{"formula": "clean W(110) vs. a-Si3N4 bearing 4.3 NH2/nm² and 4.3 NH/nm²", "case": "initial uptake of SiH3(NSi2H6) after the inhibitor aniline (100 Pa; a layer with a one-molecule gap in each cell wherever it stays), precursor at 10 Pa", "xc": "transition-state theory on r2SCAN+rVV10 (no better than guessing on published processes)", "remark": "this method missed its lab check on sticking probabilities; first steps on ideal surfaces, not a film's selectivity; one patch of a glass that a learned potential made; the slab has a lower form; this approach missed its lab check on selectivity; uptake on Si3N4 may be too low; uptake on W(110) may be too high", "log10(R_W(110)/R_Si3N4) for uptake at 150 °C": 9.0, "log10(R_W(110)/R_Si3N4) for uptake at 250 °C": 8.3, "log10(R_W(110)/R_Si3N4) for uptake at 350 °C": 7.8}